HSEsol run on Bi₂In₂S₅ (space group P3̄m1), using the In₂Bi₂Se₅ cell parameters finished: computed band gap = 0.00 eV
r2SCAN run on PtCuSrGe₂ (space group I4̄m2) finished: ΔE_f = -0.60 eV per atom
HSE06 run on AlIn₂NAs₂ (space group P3m1) (remark: without LO-TO splitting) finished: highest Γ-point phonon frequency = 696 cm^-1
HSE06 run on CuAu₂FrSe₂ (space group C2/m), using the FrAu₂CuS₂ cell parameters finished: computed lowest direct band-gap energy E_dir = 2.534 eV
DD-r2SCANH run on Fr₂AsIBr₄ (space group I4mm) finished: computed lowest direct band-gap energy E_dir = 4.508 eV
HISS run on AuF2 (space group Cmce), +1% uniaxial strain along [001] finished: computed band gap = 0.00 eV
r2SCAN+D3(BJ) run on AcF₂I (space group P3̄m1), -0.8% axial strain in the [11̄00] direction finished: lattice parameter a = 4.330 angstrom, length of lattice vector c = 11.80 angstrom, volumetric mass density = 6.754 g/cm3, average distance from each atom to its closest neighbor = 2.736 angstrom, shortest I–neighbor distance in the first coordination shell = 3.417 angstrom, distance from I to its farthest first-shell neighbor = 3.582 angstrom
PBEsol run on ZnHgCdSe₃ (space group Imm2) (remark: doubtful: two programs disagree under PBEsol) finished: average lattice thermal conductivity at 300 K = 1.628 W/(m K), isotropic average of the lattice thermal conductivity tensor at 300 K in the absence of isotopic disorder = 1.642 W/(m K)
HSE06 run on NiPtRu₂ (space group P4mm) finished: electronic DOS in a window of about ±0.2 eV centered on the Fermi energy = 0.840 states/eV per atom, average band velocity magnitude at E_F = 5.404 10⁵ m/s
r2SCAN run on ordered GaP₀.₅Sb₀.₅ (space group R3m), (0001)-plane biaxial strain: +2.4%, cell clamped out of plane (remark: without LO-TO splitting) finished: highest Γ-point phonon frequency = 344 cm^-1
r2SCAN+SOC run on ZnHg₂Pb₃S₆ (space group P3m1) finished: computed lowest direct band-gap energy E_dir = 0.650 eV
PET-OMat-S (machine-learned potential) run on BiCa₄Te₂I (space group I4/mmm) finished: ΔE_f = -1.41 eV per atom